NaUS2 in R-3m by DFT (PBE) -> formation energy per atom -1.37 eV per atom
Pt₃La₃As₂P in P-3m1, #164 by r2SCAN meta-GGA -> formation energy per atom -1.49 eV per atom
TiAsTe in Immm by r²SCAN+rVV10 -> formation energy per atom -0.79 eV per atom
SnPt₂S₆ in P-31m, #162 by r²SCAN+rVV10 -> formation energy per atom -0.49 eV per atom
CsCo2As2 in I4/mmm by r²SCAN+rVV10 -> formation energy per atom -0.39 eV per atom
SnBi₂S₅ in Pbam, #55 by r2SCAN meta-GGA -> formation energy per atom -0.38 eV per atom
antifluorite Li₂Te by r2SCAN meta-GGA -> formation energy per atom -1.20 eV per atom [measured: formation enthalpy -355.64 kJ/mol, or -1.2287 eV/atom (298.15 K)]
Ga₂Co₄MnMo in P4/mmm, #123 by r2SCAN meta-GGA -> formation energy per atom -0.20 eV per atom